Simulation summary

We ran PBE+D3(BJ) on a nanosheet of gallium aluminum telluride GaAlTe2 (space group P3m1) (2 ML) (remark: doubtful) and found that its ionization energy is 4.6 eV.
When a nanosheet of Bi4S3Te3 is calculated with DFT-r2SCAN, the ionization energy is 6.0 eV.
We ran HSE06@PBE on a (110)-oriented surface of rock-salt magnesium selenide (5.8 Å thick film) and found that its ionization energy is 5.2 eV.
When a nanosheet of Sn2GeSe6 (space group C2/m) (2 ML) is calculated with r2SCAN+D3(BJ), the ionization energy is 6.1 eV.
When a (110)-oriented surface of Ga4GeS8 (space group C2/m) (7.0 Å thick film) is calculated with DFT-PBEsol (remark: doubtful: the cells may differ in a second way, such as a distortion that only some of them made, so their differences needn't come from the stated change), the ionization energy is 6.4 eV.
We ran DFT-PBE on a neutral H vacancy (site 2 of 2) in a sheet of CaH4CdO4 (20-atom cell) (remark: doubtful) and found that its ionization energy is 4.5 eV.
We ran DFT-PBE on a nanosheet of Mo3Se2S4 and found that its ionization energy is 5.7 eV.
When the (11-20) surface of Al2PAs (space group R3m) (13.9 Å film) is calculated with DFT-PBEsol, the ionization energy is 5.5 eV.
When a sheet of BN (space group P-6m2) (3 layers) is calculated with DFT-HSE06, the ionization energy is 6.6 eV.
When the (11-20) surface of GaAl4P4As (space group R3m) (5.8 Å film) is calculated with DFT-r2SCAN, the ionization energy is 5.7 eV.
We ran DFT (LDA) on a (001)-oriented surface of baddeleyite-type TaNO (7.6 Å thick film) and found that its ionization energy is 7.2 eV.
We ran DFT (LDA) on a (010)-oriented surface of aluminum gallium arsenide AlGa2As3 (space group Cmc2_1) (10.4 Å thick film) and found that its ionization energy is 5.2 eV.
We ran HSE06@PBE on a (11-20)-oriented surface of gallium aluminum arsenide GaAlAs2 (space group P3m1) (8.1 Å thick film) and found that its ionization energy is 5.7 eV.
We ran DFT-PBEsol on a (110)-oriented surface of B3 aluminium phosphide (5.8 Å thick film) and found that its ionization energy is 5.6 eV.
When a (110)-oriented surface of lead tin selenide PbSn4Se5 (space group I4/mmm) (9.0 Å thick film) is calculated with HSE03, the ionization energy is 4.2 eV.
When a (11-20)-oriented surface of AlB2P3 (space group P3m1) (6.8 Å thick film) is calculated with PBE+D3, the ionization energy is 5.4 eV.